Calculated properties

Within ωB97X-D3(BJ), gaseous NbCl4⁺ (singlet, cation of: niobium tetrachloride) is found to have a Hirshfeld charge q(Nb) of 0.87 e and a Hirshfeld charge per Cl atom of 0.03 e. A Cl atom (bonded to Mo, and to Zr of the surface; one of 2 alike) of intact adsorbed MoO2Cl2 on clean m-ZrO2(-111) (θ = 0.75 nm⁻²) was studied in HSE06 ΔSCF on r2SCAN+rVV10 geometries (remark: not checked against measurements; at best metastable, as a reacted form is lower), where its chemical shift ΔE_b of the chlorine 2p3/2 binding energy relative to chlorine bonded to molybdenum in MoO2Cl2 vapour equals -2.91 eV. the IrH(CO)3* + H* → Ir(CO)3* + H2* step on the (111) surface of Ir was studied in optB88-vdW//rev-vdW-DF2 (remark: the same calculation in rev-vdW-DF2 missed its lab check; a lower path, on which other bonds change too, may exist), where its activation barrier from reactants adsorbed at infinite separation equals 0.90 eV. Within r2SCAN+rVV10, a single Mo adatom on monolayer 1T-HfS2 (unreacted with the surface) (remark: this method missed its lab check) is found to have an energy gain on adsorption of an isolated atom, E(slab) + E(free atom) − E(adatom/slab) of 3.08 eV. ZrCl4 adsorbed on a full inhibitor layer of (dimethylamino)trimethylsilane (bound by SiMe3(NMe2) + H* → SiC3H9* + C2H7N; 2.8 per nm²) on amorphous SiO2 with 4.1 OH per nm² (1.45 nm² cell) was studied in transition-state theory on ωB97M-V//r2SCAN+rVV10 (remark: not checked against measurements; one patch of a glass that a learned potential made; the slab has a lower form; with estimated vibrations), where its Arrhenius activation energy E_a,des for desorption of the intact molecule, T = 250 °C equals 0.53 eV, its log10 of the rate coefficient for molecular desorption in s⁻¹ at 150 °C equals 10.0, its log10 of the rate coefficient for molecular desorption in s⁻¹ at 250 °C equals 11.2 and its log10 of the rate coefficient for molecular desorption in s⁻¹ at 350 °C equals 12.0. Within ωB97X-D3(BJ), gaseous Sn(OH)⁻ (triplet, anion of: hydroxotin) is found to have a harmonic frequency 1 of 3 (lowest to highest) of 471 cm^-1, a harmonic frequency 2 of 3 (lowest to highest) of 704 cm^-1 and a harmonic frequency 3 of 3 (lowest to highest) of 3892 cm^-1. GaMe3 adsorbed on hydroxylated wurtzite ZnO(0001), with 5.6 bridging OH per nm² (coverage 0.92 per nm², reacted: split into GaC2H6 (on O) and CH3 (on Zn), 1 Ga-C bond opened) was studied in rev-vdW-DF2//r2SCAN+rVV10 (remark: not checked against measurements; the slab has an unscreened polarization field; other products may be lower), where its reaction energy for chemisorption from the gas, with reaction at the surface (negative = exothermic) equals -1.89 eV. the gas-phase dissociation Hf(CH2tBu)Cl3⁺ (rearranged) → Hf(CH2tBu)Cl2 + Cl⁺ was studied in ωB97M-V//ωB97X-D3(BJ) (remark: not checked against measurements), where its dissociation energy (T = 0 K) equals 9.58 eV. Within r2SCAN+rVV10, wurtzite-structure GaN alloyed with Sc at 25% cation-site occupancy, Sc atoms filling entire columns along c (unstrained single-domain Ga36Sc12N48 supercell) (remark: not checked against measurements) is found to have a stiffness tensor element c11 of 303 GPa, a stiffness tensor element c12 of 143 GPa, a stiffness tensor element c13 of 118 GPa, a stiffness tensor element c33 of 286 GPa and a stiffness tensor element c44 of 81 GPa. Within transition-state theory on rev-vdW-DF2//r2SCAN+rVV10, the reaction O-[C4H12NSi]* + Mo(NMe2)4 → O-Mo(NMe2)3* + [C4H12NSi]NMe2 (Mo(NMe2)4 = tetrakis(dimethylamido)molybdenum) at a full inhibitor layer of bis(dimethylamino)dimethylsilane (bound by SiMe2(NMe2)2 + H* → SiC4H12N* + C2H7N; 1.8 per nm²) on amorphous Al2O3 with 7.2 OH per nm² (1.11 nm² cell, gas at 10 Pa) (remark: not checked against measurements; an unconfirmed saddle; its electronic state is in doubt; one patch of a glass that a learned potential made; the slab has a lower form; with estimated vibrations) is found to have a base-10 logarithm of the unimolecular rate constant from the adsorbed state in s⁻¹ at 250 °C of -16.8. Within PBE0-D3(BJ)//ωB97X-D3(BJ), the gas-phase dissociative electron attachment e⁻ + YH2(OH) → YH2⁻ + OH (remark: not checked against measurements) is found to have a thermodynamic energy threshold E_thr at 0 K of 4.66 eV. Within BEEF-vdW on rev-vdW-DF2 geometries, an ordered monolayer of the amine C6H7N (R-NH2 → RNH2*, R = phenyl) on bare Co(0001) (3.17 molecules per nm², 1 per cell) (remark: not checked against measurements) is found to have an average reaction energy per adsorbate (uncoated surface and gas as reference, negative = favourable) of -0.66 eV and a bare-substrate work function of 5.14 eV.